First-principles data

| Formula | Symmetry | System | Method | Remark | Result |
|---|---|---|---|---|---|
| Si44N62H26 model of a-SiN:H with 20% hydrogen content | - | one H2O molecule, lowest-energy interstitial site of one cell, centre 2.06 Å from the nearest pristine host atom, shortest nonbonded contact H···H 1.69 Å | r2SCAN on r2SCAN+rVV10 geometries | not checked against measurements; the glass is a bond-switching model; for the intact gas, which may also react with the glass | ΔE_sol (free gas → dissolved state, negative if exothermic) -0.47 eV |
| isolated Li atom dissolved in compacted a-SiO2 | - | q = +1 e, Fermi level in mid-gap, arithmetic mean over the global-minimum sites of the cells | DFT (r2SCAN) | not checked against measurements; the glass is a bond-switching model | E_sol (ref. bulk Li) -1.95 eV; insertion energy relative to an isolated Li atom -3.53 eV |
| an extra Ir atom in fluorosilicate glass (SiOF) with 7% F | - | charge +2, Fermi level at mid-gap, mean over cells' lowest sites | PBEsol on r2SCAN geometries | not checked against measurements; the glass is a bond-switching model | E_sol (ref. bulk Ir) 8.26 eV; insertion energy relative to an isolated Ir atom -0.12 eV |
| an extra Al atom in amorphous AlN | - | charge 0, mean over cells' lowest sites | PBEsol on r2SCAN geometries | not checked against measurements; a learned potential made the glass; charge or spin leaves the guest in some cells; an electronic state is unsure | E_sol (ref. bulk Al) 0.79 eV; insertion energy relative to an isolated Al atom -3.01 eV |
| copper dialuminide | I4/mcm, tetragonal | V_Cu–I complex, 3 Cu and 10 Al neighbouring I, after migration of one Al from its own sublattice to that of Cu, energy to create the vacancy included, I supplied by I2 gas, Cu removed to a pure Cu reservoir | r2SCAN+rVV10 on rescaled r2SCAN geometries | not checked against measurements | dissolution energy neglecting zero-point vibrations 3.37 eV; ZPE-corrected solution energy (ZPE from r2SCAN) 3.39 eV |
| an extra Y atom in amorphous Si3N4 | - | charge +2, Fermi level at mid-gap, mean over cells' lowest sites | DFT (r2SCAN) | not checked against measurements; a learned potential made the glass; the guest binds to a flaw of the glass in some cells; charge or spin leaves the guest in some cells; an electronic state is unsure; the glass settled further in some cells | E_sol (ref. bulk Y) -0.63 eV; insertion energy relative to an isolated Y atom -4.74 eV |
| divanadium nitride | P-31m, trigonal | interstitial copper | DFT (r2SCAN) | not checked against measurements | dissolution energy of Cu, referenced to bulk Cu 4.81 eV |
| Ni3Si | Pm-3m | interstitial N, most stable site, N next to 6 Ni, N taken from NH3 with release of H2 | PBEsol on rescaled r2SCAN geometries | not checked against measurements | dissolution energy neglecting zero-point vibrations 2.87 eV; ZPE-corrected solution energy (ZPE from r2SCAN) 2.50 eV |